SrLaAsTe (space group R3m); r²SCAN+rVV10; nearest neighbours (La–As) 3.02 Å; nearest neighbours (Sr–As) 3.19 Å; nearest neighbours (La–Te) 3.31 Å
Ag3Au8Zn2 (space group Cmmm); DFT (r2SCAN); permittivity at 633 nm (ε1) -17; permittivity at 633 nm (ε2) 10
Sm2Te3 (space group Pnma); r²SCAN+rVV10; nearest neighbours (Sm–Te) 3.14 Å
Cu2PSe3 (space group Imm2); DFT (r2SCAN); states at the Fermi level 0.26 per eV per atom